First-principles data

[HSE06 + SOC] LaMg3Bi3 (R-3): intrinsic carrier conc. (T = 300 K) = 3.1e+15 per cm³, intrinsic carrier conc. (T = 600 K) = 8.9e+17 per cm³, intrinsic carrier conc. (T = 900 K) = 7.4e+18 per cm³
[r2SCAN] Ti4GaN2 (Cmcm, orthorhombic): atomic volume = 12.3 Å3/atom